According to r²SCAN, the (001) surface of Pd2Te (I4/mmm) (4.1 Å film) has a nearest-neighbor distance averaged over all atoms of 2.722 Å, an extent of the slab's atomic coordinates along the surface normal of 2.643 Å and a minimum interatomic distance of 2.643 Å.